Crystal; Symmetry; Functional; Result
BaRhGa2; Pmmn, #59; r²SCAN; "gallium electric field gradient (Vzz) 8.55 ×10²¹ V/m²; η of the EFG at Ga 0.18; magnitude of the Ga quadrupole coupling constant 35.4 MHz; highest-frequency Ga NQR line 17.8 MHz"
ScHf2Zr; R3m; r²SCAN; "number of 3d electrons per scandium atom in filled states 1.8; DOS-weighted average of E − EF over occupied Sc 3d states -1.00 eV; number of 5d electrons per hafnium atom in filled states 3.1; DOS-weighted average of E − EF over occupied Hf 5d states -1.36 eV; number of 4d electrons per zirconium atom in filled states 3.1; DOS-weighted average of E − EF over occupied Zr 4d states -1.51 eV"
LaSe2F; Imma; r²SCAN; "closest La–F contact distance 2.42 Å; shortest Se–Se distance 2.45 Å"
TlLuGeTe3; P2_1/m, #11; r²SCAN+rVV10; "mean Bader atomic volume of thallium 31.1 Å³; mean Bader atomic volume of lutetium 15.7 Å³; mean Bader atomic volume of germanium 21.1 Å³; mean Bader atomic volume of tellurium 42.0 Å³"
Sr2AgAu; Amm2; r²SCAN; "L* 77; colour parameter a* 6; CIE 1976 b* coordinate 1; colour coordinate C* (CIELAB) 6"
YMgAu2; P4/mmm; r²SCAN; "ratio of absorption cross-section to particle volume for a small sphere suspended in water at wavelengths of 400 to 700 nm 32 μm²/μm³; ratio of absorption cross-section to particle volume for a small sphere suspended in water at wavelengths of 700 to 1350 nm 3.4 μm²/μm³"
Eu2FeVO6; P21/c; r²SCAN+U; calculated energy band gap 0.0 eV
Pt5Au; C2/m, #12; r²SCAN; "real dielectric function ε1(633 nm) -21; optical dielectric constant (imaginary part, 633 nm) 20"